Computed values

Within ωB97M-V/SMD//B3LYP-D4 with no outer waters, aqueous [Ga(CH3S)(H2O)5]²⁺ (octahedral, singlet, ligand bound by 1 thiol S; ligand, in any protonation state: methanethiolate) is found to have a Ga IAO atomic charge of 1.15 e, an intrinsic atomic orbital charge on the methanethiolate ligand of -0.30 e, an average IAO charge per water ligand of 0.23 e and a most positive H atomic charge (IAO) of 0.451 e.
An arsenic interstitial in monoclinic Al7BN8 [#8] (an ordered alloy) was studied in HSE06, where its shortest As–B separation, defect charge -3 equals 1.92 Å.
Within RPBE//rev-vdW-DF2, the reaction H2O* + O* → 2 OH* on Si-terminated IrSi(011) (axes b < a < c) (remark: not checked against measurements) is found to have a surface reaction energy ΔE, each adsorbate in its own cell of -2.08 eV.
A silver interstitial in baddeleyite-type hafnium oxide was studied in DD-RSH-CAM (remark: a lower state may be missing; the carriers may be the host's own; this method missed its lab check on levels), where its ZPL of the conduction-band-to-defect transition (initial charge state +2) equals 4.65 eV, its Franck–Condon relaxation energy on electron trapping by the +2 charge state equals 1.53 eV, its average vibrational quantum for electron capture by a centre of charge +2 equals 63 meV, its classical barrier for nonradiative electron capture in the +2 charge state equals 1.59 eV, its luminescence band maximum for radiative capture of an electron by the defect with charge +2 equals 3.12 eV and its PL FWHM (300 K, electron capture, initial charge +2) equals 0.80 eV.